DFT results

Q: What does r2SCAN-L give for PtFrF6 (space group R-3m) (under biaxial strain of +1% in the (0001) plane)?
A: The average volume per atom is 18 Å³/atom.